## CuSi(001) surface [Immm]
BEEF-vdW, on RPBE's structures results
E_ads(H) from BEEF-vdW: 0.43 eV
E_ads(S) from BEEF-vdW: -0.49 eV
BEEF-vdW adsorption energy of H relative to that of S: 0.92 eV

## Li2Au4In3(001) surface [C2/m]
BEEF-vdW, on RPBE's structures results
remark: relaxed again to a volume 8% larger than its try's
E_ads(H) from BEEF-vdW: 0.42 eV
E_ads(Cl) from BEEF-vdW: -0.87 eV
BEEF-vdW adsorption energy of H relative to that of Cl: 1.29 eV

## HfZr3BN3 [Pm-3m], (100) surface
BEEF-vdW, on RPBE's structures results
E_ads(H) from BEEF-vdW: -0.28 eV
adsorption energy ΔE_ads of OH calculated with the BEEF-vdW functional: -1.51 eV
BEEF-vdW adsorption energy of H relative to that of OH: 1.24 eV

## MoAlB MAB phase(010) surface [Cmcm]
BEEF-vdW, on RPBE's structures results
E_ads(H) from BEEF-vdW: -0.65 eV
adsorption energy ΔE_ads of CO calculated with the BEEF-vdW functional: -1.42 eV
BEEF-vdW adsorption energy of H relative to that of CO: 0.77 eV

## PrMgSn(210) surface [Pnma]
BEEF-vdW, on RPBE's structures results
E_ads(H) from BEEF-vdW: -0.46 eV
adsorption energy ΔE_ads of CO calculated with the BEEF-vdW functional: -0.72 eV
BEEF-vdW adsorption energy of H relative to that of CO: 0.26 eV

## ZrTiC [C2/m], (100) surface
BEEF-vdW, on RPBE's structures results
E_ads(H) from BEEF-vdW: -1.30 eV

## hexagonal TaSi2(0001) surface
BEEF-vdW, on RPBE's structures results
E_ads(H) from BEEF-vdW: -0.37 eV
adsorption energy ΔE_ads of CO calculated with the BEEF-vdW functional: -1.59 eV
BEEF-vdW adsorption energy of H relative to that of CO: 1.23 eV

## Mg2Pt2Ga [Immm], (001) surface
BEEF-vdW, on RPBE's structures results
E_ads(H) from BEEF-vdW: 0.38 eV
adsorption energy ΔE_ads of CO calculated with the BEEF-vdW functional: -0.41 eV
BEEF-vdW adsorption energy of H relative to that of CO: 0.79 eV

## LaFeSi(001) surface [P4/nmm], slab: large
BEEF-vdW, on RPBE's structures results
E_ads(H) from BEEF-vdW: -0.26 eV
E_ads(S) from BEEF-vdW: -3.17 eV
BEEF-vdW adsorption energy of H relative to that of S: 2.91 eV

## AlRu2O6(10-10) surface [P321]
BEEF-vdW, on RPBE's structures results
E_ads(H) from BEEF-vdW: -1.29 eV
E_ads(S) from BEEF-vdW: -0.15 eV
BEEF-vdW adsorption energy of H relative to that of S: -1.14 eV

## Nb5Ga4(10-10) surface [P63/mcm]
BEEF-vdW, on RPBE's structures results
E_ads(H) from BEEF-vdW: -1.10 eV
adsorption energy ΔE_ads of OH calculated with the BEEF-vdW functional: -2.11 eV
BEEF-vdW adsorption energy of H relative to that of OH: 1.01 eV

## MgAlSi [Pnma], (001) surface
BEEF-vdW, on RPBE's structures results
E_ads(H) from BEEF-vdW: -0.17 eV
E_ads(S) from BEEF-vdW: -2.42 eV
BEEF-vdW adsorption energy of H relative to that of S: 2.25 eV